Computed values

tungsten disilicide (WSi₂) (I4/mmm, No. 139), site-exchange disorder, long-range order parameter 0.76, where 1 is ordered and 0 random / DFT (PBEsol) / rms displacement u_rms of atoms from their lattice sites 0.26 angstrom / largest principal strain against the perfect crystal at equal volume (in any cell, uncertain by up to 2 points) 2.2 %
NbSi2 (P6222), randomly placed Si atoms on Nb sites, 12.2 per 100 lattice sites, or 37% of the Nb sites / DFT (PBEsol) (remark: the lattice partly rebuilt itself on relaxing) / rms displacement u_rms of atoms from their lattice sites 0.51 angstrom / largest principal strain against the perfect crystal at equal volume (in any cell, uncertain by up to 2 points) 1.1 %